DFT results

Q: What does LDA give for a 2D sheet of YCl (yttrium monochloride) (R-3m) (3 layers) (remark: doubtful: it includes the strain energy of another functional's geometry)?
A: The energy of cleavage is 0.1 J/m^2.

Q: What does PBE+D3(BJ) give for a sheet of NbCoTe2 (P21/c) (2 layers)?
A: The energy of cleavage is 0.7 J/m^2.